## COOH on CO/Mo(321) at a precoverage of 9.0 CO/nm², 1.11 nm² cell
rev-vdW-DF2 results
remark: the layer rearranges into a higher form than its reference, and a lower one may exist; the layer has a lower arrangement that the search missed; the search may have missed a lower arrangement of the layer
net Bader charge of the adsorbate: -0.58 e
adsorbate-induced work function change: 0.06 eV
ω_max of the adsorbate (harmonic): 3168 1/cm